compound, symmetry, method, result
CsLiY2O4, Cmcm, r2SCAN, electron density of states mass 0.78 m_e; effective density of conduction states at 300 K 1.7e+19 per cm³; distance to the next conduction band 0.21 eV; hole mass 5.5 m_e; hole density of states mass 13 m_e; effective density of valence states at 300 K 1.1e+21 per cm³
Bi2RuO6, C2/m, r2SCAN, electron density of states mass 5.2 m_e; effective density of conduction states at 300 K 3e+20 per cm³; distance to the next conduction band of its spin 0.02 eV; hole mass 1.3 m_e; hole density of states mass 2.9 m_e; effective density of valence states at 300 K 1.2e+20 per cm³
C8H8AgF3N4O3S, P-1, r2SCAN+rVV10, electron density of states mass 12 m_e; effective density of conduction states at 300 K 9.8e+20 per cm³; distance to the next conduction band 0.10 eV; hole mass 20 m_e; hole density of states mass 8.9 m_e; effective density of valence states at 300 K 6.6e+20 per cm³
Rb2CaEuSb2, P-4m2, r2SCAN+rVV10, electron density of states mass 1.3 m_e; effective density of conduction states at 300 K 3.8e+19 per cm³; distance to the next conduction band of its spin 0.00 eV; distance to the next valence band of its spin 0.00 eV
Na3PdCr2Se6, C2/m, r2SCAN, electron density of states mass 1.7 m_e; effective density of conduction states at 300 K 5.6e+19 per cm³; distance to the next conduction band of its spin 0.15 eV; distance to the conduction bottom of the other spin 0.01 eV; hole mass 1.4 m_e; hole density of states mass 1.6 m_e
MnPtPaO6, C2/c, r2SCAN, electron density of states mass 2.3 m_e; effective density of conduction states at 300 K 8.6e+19 per cm³; distance to the next conduction band of its spin 0.00 eV; hole mass 1.6 m_e; hole density of states mass 1.7 m_e; effective density of valence states at 300 K 5.6e+19 per cm³
C16H20N8O8Zn, P-1, r2SCAN+rVV10, electron density of states mass 6.2 m_e; effective density of conduction states at 300 K 3.8e+20 per cm³; distance to the next conduction band 0.01 eV; hole mass 3.5 m_e; hole density of states mass 4.0 m_e; effective density of valence states at 300 K 2e+20 per cm³
Rb2B10O14(OH)4·H2O, P-1, r2SCAN, electron density of states mass 0.57 m_e; effective density of conduction states at 300 K 1.1e+19 per cm³; distance to the next conduction band 0.75 eV; hole mass 14 m_e; hole density of states mass 9.6 m_e; effective density of valence states at 300 K 7.5e+20 per cm³
CaBi2O4, Fdd2, r2SCAN, electron density of states mass 0.64 m_e; effective density of conduction states at 300 K 1.3e+19 per cm³; distance to the next conduction band 0.00 eV; hole mass 0.66 m_e; hole density of states mass 1.2 m_e; effective density of valence states at 300 K 3.1e+19 per cm³
LiTbSe2, R-3m, r2SCAN, electron density of states mass 1.1 m_e; effective density of conduction states at 300 K 3.1e+19 per cm³; distance to the next conduction band 2.66 eV; hole mass 0.76 m_e; hole density of states mass 2.1 m_e; effective density of valence states at 300 K 7.4e+19 per cm³
C24H38Cu4I6N4O4, P-1, r2SCAN+rVV10, electron density of states mass 13 m_e; effective density of conduction states at 300 K 1.2e+21 per cm³; distance to the next conduction band 0.07 eV; hole mass 19 m_e; hole density of states mass 9.6 m_e; effective density of valence states at 300 K 7.4e+20 per cm³
Ca10V6O25, P-6, r2SCAN, electron density of states mass 14 m_e; effective density of conduction states at 300 K 1.3e+21 per cm³; distance to the next conduction band 0.02 eV; hole mass 34 m_e; hole density of states mass 15 m_e; effective density of valence states at 300 K 1.4e+21 per cm³